First-principles data

Calculations on InGaSe2 (Imma) with r²SCAN yield an electronic DOS in a window of about ±0.4 eV centered on the Fermi energy of 0.334 states/eV per atom and a relative energy vs. P4/mmm ordering of -7.435 meV/atom.
With HSE, we obtain for C3S2Ti6 (C2/m) (+1% biaxial strain in the (100) plane) an electronic DOS in a window of about ±0.4 eV centered on the Fermi energy of 0.363 states/eV per atom, an E_strain of 2.368 meV/atom and a mean in-plane normal stress in the tension-positive convention of 2.926 GPa.
With r²SCAN, we obtain for Al3As6PSb4 (R3m) an electronic DOS in a window of about ±0.4 eV centered on the Fermi energy of 0.112 states/eV per atom.
With GGA-PBEsol, we obtain for Ba2MnS4 (Fmmm) (remark: not the ground state) an electronic DOS in a window of about ±0.4 eV centered on the Fermi energy of 0.567 states/eV per atom and a max. atomic spin moment ms of 2.776 μB.
With SCAN+rVV10, we obtain for Re2S5Te3W2 (P3m1) (+2% biaxial strain in the (0001) plane, other dimensions held) an electronic DOS in a window of about ±0.4 eV centered on the Fermi energy of 0.372 states/eV per atom, an E_strain of 9.807 meV/atom and a mean in-plane normal stress in the tension-positive convention of 3.873 GPa.
Calculations on C18H10Cl2As2O4 (P21/c) with PBEsol+D3(BJ) yield an electronic DOS in a window of about ±0.4 eV centered on the Fermi energy of 0.071 states/eV per atom.
Calculations on N6Nb3Ta5 (C2/m) with HSE12+SOC yield an electronic DOS in a window of about ±0.4 eV centered on the Fermi energy of 0.243 states/eV per atom.
Calculations on Ag3BiSe4 (Pc) with GGA-PBEsol yield an electronic DOS in a window of about ±0.4 eV centered on the Fermi energy of 0.577 states/eV per atom and a relative energy vs. I-42m ordering of 23.31 meV/atom.
Calculations on As2CrPd3 (Ibam) with GGA-PBEsol yield an electronic DOS in a window of about ±0.4 eV centered on the Fermi energy of 0.574 states/eV per atom, a spin polarization around the Fermi energy of -16.53 % and a max. atomic spin moment ms of 1.732 μB.
With LDA, we obtain for CsNpAgS3 (Cmcm) (+3.6% biaxial strain in the (001) plane) an electronic DOS in a window of about ±0.4 eV centered on the Fermi energy of 1.100 states/eV per atom, a spin polarization around the Fermi energy of 99.99 % and a max. atomic spin moment ms of 3.208 μB.
With BEEF-vdW, we obtain for Co3IrMo4Rh8 (Cm) an electronic DOS in a window of about ±0.4 eV centered on the Fermi energy of 0.829 states/eV per atom, a spin polarization around the Fermi energy of -1.46 % and a max. atomic spin moment ms of 1.115 μB.
Calculations on LiBa2PtO6 (I4/mmm) with GGA-PBEsol yield an electronic DOS in a window of about ±0.4 eV centered on the Fermi energy of 0.698 states/eV per atom.
Calculations on GeNi2S4 (Fd-3m) (+1.5% biaxial strain in the (001) plane) with HSE (remark: doubtful: the cells may differ in a second way, such as a distortion that only some of them made, so their differences needn't come from the stated change) yield an electronic DOS in a window of about ±0.4 eV centered on the Fermi energy of 0.435 states/eV per atom, an E_strain of -12.80 meV/atom and a mean in-plane normal stress in the tension-positive convention of -4.820 GPa.
With MS0, we obtain for AlMnNb (P63/mmc) (spins alternating (0001) planes) an electronic DOS in a window of about ±0.4 eV centered on the Fermi energy of 1.094 states/eV per atom and a max. atomic spin moment ms of 2.599 μB.
With TM, we obtain for YCoNi3Sn6 (Cm) (-3% biaxial strain in the (001) plane, other dimensions held) an electronic DOS in a window of about ±0.4 eV centered on the Fermi energy of 0.521 states/eV per atom.
Calculations on GeS5Sn3Te3 (P3m1) (on the lattice of ZrSn3S5Te3) with rev-vdW-DF2 yield an electronic DOS in a window of about ±0.4 eV centered on the Fermi energy of 0.422 states/eV per atom.
Calculations on AuCu2In8Pd (I4/mmm) with AM05 yield an electronic DOS in a window of about ±0.4 eV centered on the Fermi energy of 0.361 states/eV per atom.
Calculations on C3Ge2Sn7 (Cm) with r²SCAN yield an electronic DOS in a window of about ±0.4 eV centered on the Fermi energy of 0.274 states/eV per atom.
Calculations on Al4MoPt2 (R-3m) with mBEEF yield an electronic DOS in a window of about ±0.4 eV centered on the Fermi energy of 0.613 states/eV per atom.
With HSE, we obtain for IrPt2Ru3Sn3Ti3 (Imm2) (+2.25% uniaxial strain along [100]) (remark: doubtful: the average over energy may be far from the value at the Fermi level itself, and can even change the other way) an electronic DOS in a window of about ±0.4 eV centered on the Fermi energy of 0.226 states/eV per atom.
With r²SCAN, we obtain for GeNi6Ru2Si3 (Pm) (+1% biaxial strain in the (100) plane) an electronic DOS in a window of about ±0.4 eV centered on the Fermi energy of 0.591 states/eV per atom, an E_strain of 2.134 meV/atom and a mean in-plane normal stress in the tension-positive convention of 2.807 GPa.
With r2SCAN+SOC, we obtain for Au4Mo (C2/m) (+2% biaxial strain in the (010) plane) an electronic DOS in a window of about ±0.4 eV centered on the Fermi energy of 0.555 states/eV per atom, a max. atomic spin moment ms of 2.187 μB and a highest atom-resolved orbital moment mL in absolute value of 0.031 μB.
Calculations on AgCa4Pt (C2/c) with rMS-RPBEl yield an electronic DOS in a window of about ±0.4 eV centered on the Fermi energy of 0.610 states/eV per atom.
With HISS, we obtain for Rh6PdCu (C2/m) (-0.75% biaxial strain in the (001) plane) an electronic DOS in a window of about ±0.4 eV centered on the Fermi energy of 0.773 states/eV per atom.
With HSE, we obtain for Cr10W (C2/m) an electronic DOS in a window of about ±0.4 eV centered on the Fermi energy of 0.438 states/eV per atom.
With r2SCAN+D4, we obtain for CuInO4Sb (Imma) an electronic DOS in a window of about ±0.4 eV centered on the Fermi energy of 0.226 states/eV per atom.
With r2SCAN-L, we obtain for Co2IrZr3 (P-3m1) an electronic DOS in a window of about ±0.4 eV centered on the Fermi energy of 0.656 states/eV per atom, a spin polarization around the Fermi energy of 32.49 % and a max. atomic spin moment ms of 1.411 μB.
With r2SCAN+SOC, we obtain for Mo5Ge3 (I4/mcm) (+0.75% uniaxial strain along [001]) an electronic DOS in a window of about ±0.4 eV centered on the Fermi energy of 0.645 states/eV per atom.
Calculations on NbVS2Se2 (P-3m1) (no spin) with GGA-PBEsol yield an electronic DOS in a window of about ±0.4 eV centered on the Fermi energy of 0.619 states/eV per atom.
Calculations on CFeSi (C2/m) (spins ferromagnetic) with GGA-PBEsol yield an electronic DOS in a window of about ±0.4 eV centered on the Fermi energy of 0.482 states/eV per atom, a spin polarization around the Fermi energy of -15.60 % and a max. atomic spin moment ms of 0.475 μB.
Calculations on Co2Mn3Ni7 (Pmmm) with r²SCAN yield an electronic DOS in a window of about ±0.4 eV centered on the Fermi energy of 0.709 states/eV per atom, a spin polarization around the Fermi energy of -36.94 % and a max. atomic spin moment ms of 3.483 μB.
Calculations on CoGeRuZr (F-43m) with GGA-PBEsol yield an electronic DOS in a window of about ±0.4 eV centered on the Fermi energy of 0.550 states/eV per atom, a spin polarization around the Fermi energy of 43.92 % and a max. atomic spin moment ms of 0.818 μB.